Calculated properties

[ωB97X-D3(BJ)] gaseous IrF2⁺, quintet, cation of: iridium difluoride: zero-point energy = 0.113 eV
[ωB97X-D3(BJ)] gaseous GaMe2(SH)⁺, doublet, cation of: dimethyl(sulfanyl)gallium: zero-point energy = 2.196 eV
[ωB97X-D3(BJ)] gaseous GeHF2Cl, name: chlorodifluorogermane: zero-point energy = 0.393 eV, lowest harmonic wavenumber = 180 cm-1, highest harmonic wavenumber = 2286 cm-1
[ωB97X-D3(BJ)] gaseous AlH(iBu)⁺, singlet, cation of: hydrido(isobutyl)aluminium: zero-point energy = 3.491 eV
[ωB97X-D3(BJ)] gaseous WF3Cl2, name: dichlorotrifluorotungsten: zero-point energy = 0.261 eV, lowest harmonic wavenumber = 105 cm-1, highest harmonic wavenumber = 737 cm-1
[ωB97X-D3(BJ)] gaseous Ru(CO)2(PMe3)⁻, doublet, anion of: dicarbonyl(trimethylphosphine)ruthenium: zero-point energy = 3.555 eV
[ωB97X-D3(BJ)] gaseous VOBr3⁺, doublet, cation of: tribromooxovanadium: zero-point energy = 0.182 eV, lowest harmonic wavenumber = 52 cm-1, highest harmonic wavenumber = 1219 cm-1
[ωB97X-D3(BJ)] gaseous WI5, name: tungsten pentaiodide: zero-point energy = 0.097 eV, lowest harmonic wavenumber = 6 cm-1, highest harmonic wavenumber = 261 cm-1
[ωB97X-D3(BJ)] gaseous MoCl5(NMe3)⁻, triplet, anion of: pentachloro(trimethylamine)molybdenum: zero-point energy = 3.572 eV
[ωB97X-D3(BJ)] gaseous Ge(OH)4⁻, doublet, anion of: tetrahydroxygermane: zero-point energy = 1.474 eV
[ωB97X-D3(BJ)] gaseous AlCpH⁺, singlet, cation of: (cyclopentadienyl)hydridoaluminium: zero-point energy = 2.516 eV
[ωB97X-D3(BJ)] gaseous BCl(NH2), name: amidochloroboron: zero-point energy = 0.832 eV, lowest harmonic wavenumber = 339 cm-1, highest harmonic wavenumber = 3706 cm-1
[ωB97X-D3(BJ)] gaseous GaS, name: gallium monosulfide: zero-point energy = 0.029 eV, harmonic wavenumber = 465 cm-1
[ωB97X-D3(BJ)] gaseous WO2(OEt)2, name: diethoxodioxotungsten: zero-point energy = 4.037 eV
[ωB97X-D3(BJ)] gaseous Sr(OH), name: hydroxostrontium: zero-point energy = 0.328 eV
[ωB97X-D3(BJ)] gaseous Mg(SH)2, name: bis(sulfanyl)magnesium: zero-point energy = 0.479 eV, lowest harmonic wavenumber = 96 cm-1, highest harmonic wavenumber = 2738 cm-1
[ωB97X-D3(BJ)] gaseous RhCp(CO)(PMe3)⁺, doublet, cation of: carbonyl(cyclopentadienyl)(trimethylphosphine)rhodium: zero-point energy = 5.716 eV
[ωB97X-D3(BJ)] gaseous AlOI⁺, doublet, cation of: iodooxoaluminium: zero-point energy = 0.097 eV
[ωB97X-D3(BJ)] gaseous WS3⁻, doublet, anion of: tungsten trisulfide: zero-point energy = 0.121 eV
[ωB97X-D3(BJ)] gaseous AsH2(SH)⁺, doublet, cation of: (sulfanyl)arsine: zero-point energy = 0.692 eV, lowest harmonic wavenumber = 366 cm-1, highest harmonic wavenumber = 2708 cm-1
[ωB97X-D3(BJ)] gaseous ZrF2(NH2)⁻, singlet, anion of: amidodifluorozirconium: zero-point energy = 0.725 eV, lowest harmonic wavenumber = 95 cm-1, highest harmonic wavenumber = 3655 cm-1
[ωB97X-D3(BJ)] gaseous RhCl(NH2)⁺, triplet, cation of: amidochlororhodium: zero-point energy = 0.723 eV, lowest harmonic wavenumber = 158 cm-1, highest harmonic wavenumber = 3575 cm-1
[ωB97X-D3(BJ)] gaseous SeCl(NH2)⁺, doublet, cation of: amidochloroselenium: zero-point energy = 0.724 eV, lowest harmonic wavenumber = 174 cm-1, highest harmonic wavenumber = 3659 cm-1
[ωB97X-D3(BJ)] gaseous CH2NH2⁻, singlet, anion of: aminomethyl radical (remark: the ion is at best metastable): zero-point energy = 1.314 eV, lowest harmonic wavenumber = 385 cm-1, highest harmonic wavenumber = 3548 cm-1
[ωB97X-D3(BJ)] gaseous TaF5(OH2)⁺, doublet, rearranged, cation of: aquapentafluorotantalum: zero-point energy = 0.835 eV
[ωB97X-D3(BJ)] gaseous P(SH)2⁻, singlet, anion of: bis(sulfanyl)phosphorus: zero-point energy = 0.535 eV, lowest harmonic wavenumber = 193 cm-1, highest harmonic wavenumber = 2643 cm-1
[ωB97X-D3(BJ)] gaseous GaMe2(OtBu), name: (tert-butoxo)dimethylgallium: zero-point energy = 5.401 eV
[ωB97X-D3(BJ)] gaseous TaCl(NMe2)⁺, triplet, cation of: chloro(dimethylamido)tantalum (remark: a ground state's spin is unsure): zero-point energy = 2.265 eV
[ωB97X-D3(BJ)] gaseous GaMe(hfac)⁻, triplet, anion of: (hexafluoroacetylacetonato)(methyl)gallium (remark: a ground state's spin is unsure): zero-point energy = 2.737 eV
[ωB97X-D3(BJ)] gaseous 1,4-C6H4F2⁺, doublet, cation of: 1,4-difluorobenzene: zero-point energy = 2.310 eV
[ωB97X-D3(BJ)] gaseous LaCl3⁻, doublet, anion of: lanthanum trichloride: zero-point energy = 0.064 eV
[ωB97X-D3(BJ)] gaseous WFCl⁻, quartet, anion of: chlorofluorotungsten (remark: a ground state's spin is unsure): zero-point energy = 0.066 eV